When Hf$_{3}$Te$_{2}$ [I4/mmm] (uniaxial [100] strain of +4.5%) is calculated with HSE06+D3(BJ), the lowest zone-centre optic mode frequency (negative when imaginary) is 68.59 cm-1.
When Hf2RhZn [Fm-3m] is calculated with PET-OMAD-S (machine-learned potential), the enthalpy of formation is -0.5 eV/atom.
We ran r2SCAN on Sc$_{3}$AlO$_{6}$ [R$\bar{3}$] (remark: without LO-TO splitting) and found that its highest-frequency Γ mode without LO–TO splitting is 709 cm-1.
When CsRbPdH4 [P-4n2] is calculated with r2SCAN, the frequency of the highest optical mode at Γ in the computed cell is 1870 cm-1 and the ΔH$_{mix}$ relative to Cs$_{2}$PdH$_{4}$ (P42/mnm) and Rb$_{2}$PdH$_{4}$ (P42/mnm) is 6.993 meV per atom.
We ran r2SCAN on Ru$_{3}$Ni$_{2}$ [Cmmm] and found that its average volume per atom is 12 Å3/atom.
When hexagonal cadmium monosulfide is calculated with r2SCAN, the lowest zone-centre optic mode frequency (negative when imaginary) is 42.30 cm-1, the direction-averaged lattice contribution to the thermal conductivity at room temperature is 14.77 W m⁻¹ K⁻¹, the phonon thermal conductivity perpendicular to the c-axis at room temperature is 14.57 W m⁻¹ K⁻¹, the c-axis component of the lattice thermal conductivity tensor at room temperature is 15.17 W m⁻¹ K⁻¹ and the lattice thermal conductivity (κ$_{xx}$ + κ$_{yy}$ + κ$_{zz}$)/3 at room temperature with one isotope per element is 15.54 W m⁻¹ K⁻¹. In experiments on it, the thermal conductivity is 0.16 W/(cm K), or 16 W/(m K) (wurtzite, 298 K), the thermal conductivity is 14 W/(m K) (greenockite, in the basal plane) and the thermal conductivity is 0.2 W/(cm K) (wurtzite, along c).
We ran LAK on Sn$_{2}$Si$_{3}$C$_{4}$Ge [P3m1] (uniaxial [11$\bar{2}$0] strain of -0.5%) and found that its calculated energy band gap is 0.0 eV.
We ran PET-OMat-S (machine-learned potential) on CdZn$_{3}$Se$_{4}$ [Pm] and found that its enthalpy of formation is -0.7 eV/atom.
When Ca$_{4}$Pd [Pm$\bar{3}$m] is calculated with HISS, the B$_{0}$ is 24 GPa.
When Mg$_{2}$Y$_{2}$ZnAu$_{3}$ [I4mm] is calculated with r2SCAN, the enthalpy of formation is -0.6 eV/atom.
When Al$_{3}$Se$_{2}$S$_{2}$ [C2/m] is calculated with HSE06, the enthalpy of formation is -0.9 eV/atom.
We ran HSE12s on Ag$_{2}$ZnGa$_{2}$ [P$\bar{3}$m1] and found that its lowest zone-centre optic mode frequency (negative when imaginary) is 41.45 cm-1.
We ran rigid-ion Morse (force field) on SrCaO$_{2}$ [I4$_{1}$/amd] (uniaxial [110] strain of -1.5%) and found that its average volume per atom is 15 Å3/atom.
We ran r2SCAN on MgRh$_{2}$Al [Fm$\bar{3}$m] and found that its B$_{0}$ is 174 GPa.
When IrPt$_{7}$ [Fm$\bar{3}$m] is calculated with optB86b-vdW, the average volume per atom is 15 Å3/atom.
When MgHg2Zn2S5 [R3m] is calculated with PET-MAD-S 1.6 (machine-learned potential), the average volume per atom is 23 Å3/atom.
When Ag$_{2}$CdGeSe$_{3}$Te [Cm] (under biaxial strain of +1.6% in the (010) plane, other dimensions fixed) is calculated with mBJ, the calculated smallest valence-to-conduction band gap at the same k-point is 0.632 eV.
We ran MACE-MPA-0 (machine-learned potential) on CaMgPtGaO$_{6}$ [R3] and found that its B$_{0}$ is 141 GPa.
We ran PBEsol on GaAl$_{2}$N$_{3}$ [I4/mmm] and found that its lowest zone-centre optic mode frequency (negative when imaginary) is 202.0 cm-1, its direction-averaged lattice contribution to the thermal conductivity at room temperature is 26.66 W m⁻¹ K⁻¹, its phonon thermal conductivity perpendicular to the c-axis at room temperature is 29.95 W m⁻¹ K⁻¹ and its lattice thermal conductivity (κ$_{xx}$ + κ$_{yy}$ + κ$_{zz}$)/3 at room temperature with one isotope per element is 26.83 W m⁻¹ K⁻¹.
When K$_{2}$HgSnSe$_{4}$ [I$\bar{4}$2m] (-1.5% isotropic strain within the (001) plane) is calculated with PET-MAD-S 1.6 (machine-learned potential), the lowest zone-centre optic mode frequency (negative when imaginary) is 36.19 cm-1.
When WCuAl [Imma] is calculated with r2SCAN, the enthalpy of formation is -0.1 eV/atom.
We ran LAK on Mg$_{6}$AlIn [P4/mmm] and found that its density of electronic states g(E) within roughly 0.2 eV on either side of the Fermi level is 0.400 states/eV per atom.
We ran PET-MAD-S 1.6 (machine-learned potential) on RbLi2Sb [R-3m] and found that its elastic stiffness c44 is 4.71 GPa and its ν (Hill average) is 0.200.
We ran LDA on MgZrCuAg [F-43m] and found that its density of electronic states g(E) within roughly 0.2 eV on either side of the Fermi level is 0.449 states/eV per atom and its mean Fermi velocity ⟨v$_{F}$⟩ is 4.761 10⁵ m/s.
When scheelite-type BaMoO4 [I41/a] (+1.6% uniaxial strain along [100]) is calculated with r2SCAN, the lowest zone-centre optic mode frequency (negative when imaginary) is 77.82 cm-1, the ε$_{∞}$ (isotropic average) is 3.370 and the n$_{avg}$ (long-wavelength limit, mean over directions) is 1.836.
When CaMo2O5 [P21/m] is calculated with PBEsol, the enthalpy of formation is -2.1 eV/atom.
When CdZn$_{3}$SeTe$_{3}$ [R3m] (at 2 GPa) is calculated with HSE06, the calculated energy band gap is 1.9 eV.
We ran optB88-vdW on CuAg2Sn [I4/mmm] and found that its average volume per atom is 19 Å3/atom.
We ran r²SCAN+rVV10 on plumbous oxide (PbO) [Pnma] (-3% isotropic strain within the (100) plane) and found that its a-axis lattice constant is 12.31 Å, its b-axis length is 3.390 Å, its unit-cell edge length c is 3.459 Å, its crystal density is 10.27 g/cm^3, its mean nearest-neighbour distance is 2.225 Å and its shortest Pb–neighbor distance in the first coordination shell is 2.225 Å. Experimentally, unstrained PbO (litharge (tetragonal), P4/nmm) has a density of 9.3 g/cm³.
When KCuTe [Cmcm] is calculated with PBEsol, the enthalpy of formation is -0.4 eV/atom.
We ran r2SCAN on Fr$_{2}$RbH$_{3}$ [I4/mmm] (-2% isotropic strain within the (100) plane) and found that its static dielectric constant is 10.
We ran PBEsol on Li$_{2}$Lu$_{2}$STe$_{3}$ [C2] and found that its static dielectric constant is 8.